| formula | space group | case | method | distance between the Si-Si neighbours that the load stretches most (at 12.5% tensile strain) [Å] | distance between the Si-Si neighbours that the load stretches most (at 15% tensile strain) [Å] | distance between the Si-Si neighbours that the load stretches most (at 16.2% tensile strain) [Å] | distance between the Si-Si neighbours that the load stretches most (at 17.5% tensile strain) [Å] | distance between the Si-Si neighbours that the load stretches most (at 20% tensile strain) [Å] |
|---|---|---|---|---|---|---|---|---|
| Si | Fd-3m, No. 227 | ordered Sb-for-Si substitution (1 per 16 Si sites), electrically neutral F-43m cell of Si15Sb, tensile test along [111], fully relaxed apart from the imposed strain | r2SCAN meta-GGA | 2.640 | 2.745 | 2.808 | 2.886 | 3.046 |